Computed values

Formula & System & Theory & Remark & Result \\
\hline
near-interface N dangling-bond defect (N bonded to two Si) with additional H in Si2N2O/Si(001) & depth in a-Si2N2O = 0.4 Å, relative to interface 1 & TASK & one site in one model; one charge is only metastable; a lower structure may be missing; its depth differs with its charge; the same calculation in HSE06 missed its lab check & defect level (+2/+1) above E_V of silicon -0.28 eV; defect level (+2/0) above E_V of silicon -0.53 eV \\
interstitial H near the interface of SiO2 on Si(110) & 0.0 Å into the Si from interface 2, bonded to 1 O at charge +1, bonded to 1 Si at charge -1 & DFT-r2SCAN & one site in one model; a metastable level in HSE06; the same calculation in HSE06 missed its lab check & defect level (0/-1) above E_V of silicon 0.35 eV \\